Calculated properties

formula & symmetry & system & method & remark & result \\
\hline
Si3Ge (P-4m2) with Al on 2.08% of the Ge sites (2.5×10²⁰ cm⁻³) & - & ordered alloy, periodic array of neutral dopants, at the undoped r2SCAN lattice & r2SCAN & the same calculation in HSE06 missed its lab check & SOC-induced change in optical effective mass (undoped host, rigid bands, same hole concentration) 11 % \\
AlN(0001), with NH2 on three in four of the top Al atoms and NH3 on the rest & - & reaction N-H* + Ru(acac)3 → N-Ru(acac)2* + Hacac (Ru(acac)3 = tris(acetylacetonato)ruthenium), 1.00 nm² cell & r2SCAN+rVV10 & crowded by its periodic images; the polar slab has an unscreened field & zero-point correction to the TS energy referenced to the separated reactants 0.00 eV \\
amorphous SiO2 with 4.1 F per nm² & - & etch step (*O)2SiF2 + HF(g) + H2O(g) → (*O)SiF3 + *OH + H2O(g) (HF breaking the Si-O back bond, with H2O as the proton's relay), at the Si that starts bonded to F at 1.56, F at 1.58, O at 1.60 and O at 1.61 Å, whose 1.61 Å bond breaks, 1.45 nm² cell & HSE06-D3(BJ)//r2SCAN+rVV10 & one edge is a state of the slab's back; one patch of a glass that a learned potential made; one site of one small amorphous model; the surface is metastable, as it has a lower form & calculated thin-slab energy gap before the reaction step, taking surface states into account 7.63 eV; energy of the highest occupied state of the initial slab, referenced to vacuum -9.82 eV; slab LUMO energy vs. vacuum before the reaction step -2.19 eV; calculated HOMO–LUMO gap of the thin slab after the step (including surface states, any gaseous product removed) 7.63 eV; E$_{HOMO}$ of the reacted slab (E$_{vac}$ = 0, any gas product removed) -9.72 eV; slab LUMO energy vs. vacuum after reaction, with any gas-phase product removed -2.09 eV \\
hcp Ru & - & point defect P$_{\mathrm{Ru}}$ & r2SCAN & the same calculation in PBEsol missed its lab check & algebraically smallest eigenvalue of P$_{ij}$, the elastic dipole tensor (positive if the crystal expands) -3.0 eV; second-largest principal component of the elastic dipole tensor (positive if the defect expands the lattice) -3.0 eV; maximum eigenvalue of the elastic dipole tensor P$_{ij}$ (positive = expansive) -2.7 eV \\
Al(NMe2)3 adsorbed on hydroxylated anatase TiO2(001), with 4.7 terminal OH per nm² & - & adsorbed without dissociation, 0.78/nm² & RPBE-D3//r2SCAN+rVV10 & not checked against measurements; the real surface's reconstruction is left out; counts from the monomer, though the vapour can be largely dimers; at best metastable, as a reacted form is lower in r2SCAN+rVV10 & binding energy to the surface (negative if bound) -1.85 eV \\
gaseous Zr(OtBu)2 & - & name: bis(tert-butoxo)zirconium & ωB97X-D3(BJ) & - & Zr–O distance (center to ligand) 1.897 Å; O–Zr–O interatomic angle 124 ° \\
cubic HfO$_2$ (111) slab model (space group P$\bar{4}$3m, 5 cation layers, no substrate) & - & double-sided H$_2$O adsorption, 2 per side per 44 Å² cell & r2SCAN+rVV10 & not checked against measurements; the film left that phase as it relaxed, and what it became depends on the search; sensitive to the arrangement of H & mean cation–O bond length for 3-coordinate O on the higher-vacuum-level side 2.10 Å; mean atoms-in-molecules (AIM) charge per O atom bonded to 3 cations at the face whose vacuum level lies higher -1.31 e; mean cation–O bond length for 4-coordinate O on the higher-vacuum-level side 2.18 Å; mean atoms-in-molecules (AIM) charge per O atom bonded to 4 cations at the face whose vacuum level lies higher -1.35 e; ⟨d(OH–cation)⟩ for OH bound to 1 cation (higher-vacuum-level surface) 2.04 Å; atoms-in-molecules (AIM) charge averaged over OH species bonded to 1 cation on the face with the higher-lying vacuum level -0.65 e \\
MoOF$_4$···Si(NH$_2$)$_4$ precursor complex for gas-phase conversion to MoO(NHSi(NH$_2$)$_3$)F$_3$ and HF & - & singlet; second reactant: a molecular model of an amino group; surface modeled: silicon nitride & r2SCAN-D4//ωB97X-D3(BJ) & not checked against measurements & enthalpy change from the free reactants at 298 K -97.1 kJ mol⁻¹ \\
H-terminated GaN(0001) & - & reaction SiH4(g) + H* → SiH3* + H2(g) (exchange with a surface group; the molecule's Si atom gives one of its own H atoms to the leaving group, and takes the surface's) at a surface Ga atom, H on 3 of every 4 surface atoms, 1.05 nm² slab cell & r2SCAN+rVV10 & the saddle covers only part of the step & ΔZPE‡ (transition state minus adsorbed state) -0.07 eV; zero-point vibrational energy (ZPVE) correction to the TS energy, relative to the separated reactants -0.03 eV \\
gaseous SiFBr2I & - & name: dibromofluoroiodosilane & binary-encounter-Bethe (BEB) theory on Hartree-Fock orbitals with an ωB97M-V threshold & not checked against measurements & total electron impact ionisation cross-section at 12 eV 0.548 Å²; total electron impact ionisation cross-section at 15 eV 2.83 Å²; total electron impact ionisation cross-section at 20 eV 6.63 Å²; total electron impact ionisation cross-section at 30 eV 11.4 Å²; total electron impact ionisation cross-section at 50 eV 14.9 Å²; total electron impact ionisation cross-section at 70 eV 15.3 Å² \\
gas-phase dissociative electron attachment e⁻ + GeH3(NHMe) → GeH3⁻ + NHMe & - & - & PBE0-D3(BJ)//ωB97X-D3(BJ) & not checked against measurements & reaction threshold energy from thermochemistry at 0 K 1.55 eV \\
the gas-phase ligand exchange SiHCl3 + SiH3N(CH3)2 → SiHCl2N(CH3)2 + SiH3Cl & - & - & r2SCAN-D4//ωB97X-D3(BJ) & not checked against measurements & enthalpy change of the reaction at 298 K -24.7 kJ mol⁻¹ \\
CH$_3$C(CH)NCCH$_3$* dissociation to CH$_3$C(CH)N* + CH$_3$C* on CoSi$_2$(111)-Si & - & - & optB88-vdW//rev-vdW-DF2 & the same calculation in rev-vdW-DF2 missed its lab check & E$_a$ from the adsorbed reactant 0.87 eV \\
lone Ga atom on a substrate-free pristine 1H-TaS$_2$ single layer & - & transition state for permeation through the layer & rev-vdW-DF2 & - & magnitude of z relative to the sheet midplane 0.79 Å; q$_{Bader}$(Ga) 0.72 e; m$_{Hirshfeld}$(Ga) 0.00 μ_B; net spin moment 0 μ_B; shortest gallium–sulfur distance 2.18 Å; shortest gallium–tantalum distance 2.55 Å \\
surface vacancy on fcc Cu(110) & - & larger 160-site slab cell, bulk-terminated surface & RPBE & not checked against measurements & ΔE$_f$ (bulk reference) 0.26 eV \\
wurtzite Ga$_{0.75}$Sc$_{0.25}$N doped with 2.08% La on the cation sites & - & 0 GPa, Ga$_{35}$Sc$_{12}$LaN$_{48}$ quasirandom supercell, single configuration, one polar domain & r2SCAN & not checked against measurements & stiffness coefficient C11 287 GPa; stiffness coefficient C12 135 GPa; stiffness coefficient C13 115 GPa; stiffness coefficient C33 261 GPa; stiffness coefficient C44 77 GPa \\
amorphous InGaZnO4 (cooled at 270 K/ps) & - & O atom (bonded to 2 Ga and 1 Zn; 2.55 Å from the defect) at an O vacancy holding one H (charge +1; as H on metal; the missing O was bonded to 2 In, 1 Ga and 1 Zn; nearest metals In at 2.0 Å, Zn at 2.2 Å, In at 2.8 Å, Ga at 3.3 Å and Ga at 3.5 Å) & HSE06 on r2SCAN geometries & such values missed their lab check; a learned potential made the glass; includes a lasting rearrangement of the glass & ¹⁷O C_Q 4.88 MHz \\
CsCl-type RuAl Σ3 (112)[1$\bar{1}$0] symmetric tilt boundary with Al replacing Ru & - & GB solute coverage = 1.15 atoms nm⁻² & r2SCAN + Landauer transport & this method missed its lab check on pure metals' clean boundaries; may not be converged & ΔRA relative to the clean boundary 0.226 fΩ m²; areal resistance 0.882 fΩ m²; mean electron reflection probability 54.5 %; ballistic Landauer conductance per unit area 0.6187 ×10¹⁵ S/m² \\
reaction MoO2Cl2(g) + 8 SiHCl3(g) → MoSi2(s) + 3 SiCl4(g) + 2 SiCl3OH(g) + SiCl2(g) + 6 HCl(g) & - & - & CCSD(T) with measured sublimation enthalpies and rev-vdW-DF2's formation energy of the solid & - & ΔH(298 K) of reaction 0.29 eV \\
Si(100)-p(2×2) (clean, buckled dimers) & - & surface Si atom (bonded to 3 Si, and to Cl of the adsorbate; 0.4 Å below the adsorbate-free surface's top heavy atom; one of 2 alike) beside intact adsorbed GaCl3, adsorbed at a surface density of 0.85 × 10¹⁴ per cm² & r2SCAN+rVV10 & partly dissociated, with a bond stretched by over 18%; at best metastable, as a reacted form is lower & minimum Si–Si bond length 2.34 Å; maximum Si–Si bond length 2.49 Å; d(Si–Cl_ads) 2.27 Å \\
SiH$_3$I(a) → SiH$_3$(a) + I(a) on CoSi(100)-Co/Si & - & - & harmonic transition-state theory on optB88-vdW//rev-vdW-DF2 & the same calculation in rev-vdW-DF2 missed its lab check on barriers; it probably has a faster way to split & log10 k$_{fwd}$ (s⁻¹) at 200 °C 9.7; log10 k$_{fwd}$ (s⁻¹) at 300 °C 10.2; log10 k$_{fwd}$ (s⁻¹) at 400 °C 10.6; log10 of the reverse rate coefficient in s⁻¹ per surface site at 300 °C, for unit coverages of the reacting species 9.9; log10 of the reaction probability per gas-surface collision at 300 °C 0.0 \\
6-atom Rh cluster on the bare α-MoO$_3$(010) surface & - & lowest total energy among the structures sampled, no cluster-surface reaction & r2SCAN+rVV10 & this method missed its lab check; an atom lies within the surface & binding energy of one atom to the rest of the adsorbed cluster, relative to an isolated adatom (positive if bound) 0.36 eV \\
reaction acac* + HI* → Hacac* + I* on Co(0001) & - & Hacac: acetylacetone (enol), acac: acetylacetonate & r2SCAN+rVV10//rev-vdW-DF2 & the same calculation in rev-vdW-DF2 missed its lab check; no saddle, as the path falls straight to the products & energy barrier of the proposed pathway from the isolated adsorbed reactants 0.28 eV \\
protonolysis reaction TiCl4 + (CH3)2NNH2 → Ti(CH3N(CH3)NH)Cl3 + HCl in the gas phase & - & - & ωB97M-V//ωB97X-D3(BJ) & this method missed its lab check on activation energies & enthalpy barrier at 298 K with respect to the free reactants on the singlet potential energy surface 10.1 kJ mol⁻¹ \\
sapphire (Al$_2$O$_3$) & - & point defect Ga$_{\mathrm{Al}}$, charge -1, spin 1/2, about C3 symmetry, nucleus: O with 4 Al at 1.82 to 2.03 Å, 4.2 Å from the atom with the most spin, mean of 3 alike & r2SCAN on HSE06 geometries & this charge is never the stable one; in a test radical the isotropic part was over 25% off the all-electron value & ¹⁷O isotropic hyperfine coupling constant -11.3 MHz; anisotropic ¹⁷O hyperfine coupling constant b (A∥ = a + 2b) -0.68 MHz \\
gas-phase dissociative ionization e⁻ + GaH3(SMe2) → GaH2(SMe2)⁺ + H + 2 e⁻ & - & - & ωB97M-V//ωB97X-D3(BJ) & not checked against measurements & reaction threshold energy from thermochemistry at 0 K 9.00 eV \\
a-In-Ga-Zn-O (In:Ga:Zn = 3:1:2) containing an H_i defect & - & - & HSE06 & a learned potential made the glass; the activation energy is too high, to judge by measurements & SD across samples of the long-range migration barrier (from the deepest site), charge +1 0.16 eV \\
α-AlF3(01-12) at its fivefold site & - & top Al atom (originally bonded to 5 F) carrying 2 Cl (the surface has 2 F fewer), 1.92 nm² cell & r2SCAN+rVV10 & a state may be metastable & Bader charge of the Al atom 2.61 e; total Bader charge of the ligands -1.59 e; outward displacement of the Al atom 0.15 Å; bond length from the Al atom to its nearest bonded surface atom 1.77 Å; CN of Al to the surface (remaining bonds, excluding ligands) 4 \\
homogeneous gas reaction in which RhF$_6$ and Al(CH$_3$)$_3$ swap ligands to yield Rh(CH$_3$)F$_5$ and Al(CH$_3$)$_2$F & - & - & CCSD(T)//ωB97X-D3(BJ) & not checked against measurements; a large T1 diagnostic; a species has a lower, rearranged form; a species is a high-lying quartet, not what would really form & enthalpy change of the reaction at 298 K -291.3 kJ mol⁻¹ \\
HfC & Fm-3m & slip by 1/6[-1-12] on (111) & RPBE on r2SCAN geometries & not checked against measurements; this path leads to another fault & unstable stacking energy, atoms relaxed laterally as well as along the fault normal 2685 mJ/m² \\
O-deficient site (V_O) with added N close to the a-Al$_2$O$_3$/a-InGaZnO$_4$ interface & - & within non-crystalline InGaZnO$_4$, 2.4 Å from interface no. 1 & r2SCAN & one site in one model; includes a wider rearrangement of the stack; not checked against measurements & N binding energy at fixed charge state q = +1 (free-atom reference, positive = bound) 3.79 eV \\
amorphous SiO2 between TiN(001) electrodes with 1.7 more O per nm² & - & N atom (bonded to 1 Si at 1.74 Å and 4 Ti at 2.13 to 2.51 Å; 0.7 Å outside the electrode's outer plane) in a stack & r2SCAN & one small model of the interface & Bader partial charge q of nitrogen (ground state) -2.05 e \\